Calculated properties

## triclinic Bi3SbS4Br4 (P1), +2.4% biaxial strain in the (100) plane
HSE06+D3(BJ) results
average volume per atom: 27 Å^3/atom

## rhombohedral SrCO3 (R3m), -2.25% biaxial strain in the (11-20) plane, other dimensions held
DFT (PBEsol) results
calculated VBM–CBM gap: 4.4 eV

## VCrRu2 (P4/mmm)
r2SCAN meta-GGA results
average volume per atom: 13 Å^3/atom

## tetragonal Mg4LaAg (P4/mmm)
AM05 results
remark: without LO-TO splitting
highest optical phonon frequency at Γ: 249 cm⁻¹

## tetragonal Ba2MnZn2As2O2 (I4/mmm), -0.5% biaxial strain in the (001) plane
AM05 results
density of states within about 0.2 eV of the Fermi energy: 0.324 states/eV per atom
spin polarization ratio near the Fermi energy: -74.06 %
largest atomic spin magnetic moment: 4.142 Bohr magnetons

## tetragonal Nb2Pd (I4/mcm)
PBEsol+DMFT results
maximum dynamically screened moment of a d shell in the paramagnetic state: 0.166 Bohr magnetons
maximum instantaneous local moment of a d shell: 1.775 Bohr magnetons
ratio of the quasiparticle effective mass to the band mass: 1.143

## tetragonal BaSrGa2Sn2 (P4mm)
BEEF-vdW results
density of states within about 0.2 eV of the Fermi energy: 0.657 states/eV per atom

## PdNiAgIn2 (P3m1)
vdW-DF3-opt1 results
average volume per atom: 18 Å^3/atom

## Hf4ZrS9Te (P3m1), +3% uniaxial strain along [11-20]
optB88-vdW results
density of states within about 0.4 eV of the Fermi energy: 0.218 states/eV per atom
strain-induced change in total energy: 7.623 meV atom⁻¹
uniaxial stress (tension positive): 3.555 GPa

## orthorhombic La2TiO5 (Cmcm)
HSE06 hybrid DFT results
calculated minimum vertical band gap: 4.677 eV
mh* (harmonic average over directions): 1.952 m0

## rhombohedral LuRhH6 (R-3m)
HSE06 hybrid DFT results
calculated VBM–CBM gap: 1.7 eV

## tetragonal MgCdSi2P4 (I-4)
r2SCAN meta-GGA results
average volume per atom: 21 Å^3/atom

## trigonal NaInSnF6 (P312)
r2SCAN meta-GGA results
min. optical phonon freq. at Γ (imag. as negative): 47.92 cm⁻¹
relative permittivity εr (electronic contribution, averaged over directions): 2.400
directionally averaged long-wavelength refractive index: 1.549
birefringence (ne − no): 0.023

## rhombohedral MgZnSeTe (R3m), +1.6% biaxial strain in the (0001) plane
r2SCAN meta-GGA results
strain-induced change in total energy: 4.212 meV atom⁻¹
mean in-plane stress (negative in compression): 1.536 GPa

## monoclinic Zn2HgAsI3 (Pm)
BEEF-vdW results
mh* (harmonic average over directions): 0.293 m0

## orthorhombic CrRh5 (Cmmm)
DFT (PBEsol) results
polycrystalline longitudinal sound velocity: 6.564 km s⁻¹
shear sound speed (polycrystalline): 3.814 km s⁻¹
Debye temperature derived from elastic moduli: 533.3 K